crystal	space group	case	functional	remark	vacuum work function [eV]
Ga2Rh3V(110)	P4/mmm	t_film = 4.0 Å	PBEsol	-	4.71
NiAs-type CoSb(11-20)	P6_3/mmc	t_film = 5.7 Å	r2SCAN	doubtful	4.66
Ga3Pd	-	(100)-oriented slab, roughly 8 angstroms thick	PBEsol	-	4.10
CuPd2(101)	I4/mmm	t_film = 13.2 Å	HISS	-	4.87